r2SCAN meta-GGA gives CdZnS2 in Cm, monoclinic an elastic tensor component C44 of 30.2 GPa, an elastic tensor component C55 of 26.3 GPa, an elastic tensor component C66 of 17.8 GPa, an elastic tensor component C15 of 3.1 GPa, an elastic tensor component C25 of 7.9 GPa and an elastic tensor component C35 of -11.7 GPa.
r2SCAN meta-GGA gives Be2Ge2AsP3 in C2 an elastic tensor component C11 of 177 GPa, an elastic tensor component C12 of 53.0 GPa, an elastic tensor component C13 of 34.0 GPa, an elastic tensor component C22 of 155 GPa, an elastic tensor component C23 of 54.3 GPa and an elastic tensor component C33 of 173 GPa.
r2SCAN meta-GGA gives Sr2ScAlS5 in Cmc2_1, orthorhombic an elastic tensor component C11 of 124 GPa, an elastic tensor component C12 of 29.5 GPa, an elastic tensor component C13 of 31.0 GPa, an elastic tensor component C22 of 72.7 GPa, an elastic tensor component C23 of 41.3 GPa and an elastic tensor component C33 of 71.7 GPa.
r2SCAN meta-GGA gives LaGaOS2 in Pca2_1, orthorhombic an elastic tensor component C11 of 115 GPa, an elastic tensor component C12 of 40.5 GPa, an elastic tensor component C13 of 24.6 GPa, an elastic tensor component C22 of 87.6 GPa, an elastic tensor component C23 of 39.3 GPa and an elastic tensor component C33 of 139 GPa.
r2SCAN meta-GGA predicts that BaNdGaO4 in P2_12_12_1, orthorhombic has an elastic tensor component C11 of 218 GPa, an elastic tensor component C12 of 47.3 GPa, an elastic tensor component C13 of 77.6 GPa, an elastic tensor component C22 of 158 GPa, an elastic tensor component C23 of 85.9 GPa and an elastic tensor component C33 of 220 GPa.
r2SCAN meta-GGA predicts that SrZn(AsO4)(OH) in P212121 has an elastic tensor component C11 of 153 GPa, an elastic tensor component C12 of 46.0 GPa, an elastic tensor component C13 of 55.8 GPa, an elastic tensor component C22 of 98.7 GPa, an elastic tensor component C23 of 43.7 GPa and an elastic tensor component C33 of 179 GPa.
r2SCAN meta-GGA gives Ta2NiRuSn2 in I-42d, tetragonal an elastic tensor component C11 of 283 GPa, an elastic tensor component C12 of 120 GPa, an elastic tensor component C13 of 118 GPa, an elastic tensor component C33 of 281 GPa, an elastic tensor component C44 of 79.6 GPa and an elastic tensor component C66 of 79.6 GPa.
r2SCAN meta-GGA predicts that SrO3 in Aea2 has an elastic tensor component C44 of 16.8 GPa, an elastic tensor component C55 of 26.1 GPa and an elastic tensor component C66 of 32.5 GPa.